| formula | space group | system | method | result |
|---|---|---|---|---|
| zirconium titanium tin oxide (ZrTi4Sn3O16) | Pc, #7 | (410) surface | r²SCAN | surface formation energy 1.30 J m⁻² |
| titanium tungsten oxide (TiWO4) | Cmcm, #63 | - | r²SCAN+rVV10 | heat of formation -2.74 eV atom⁻¹ |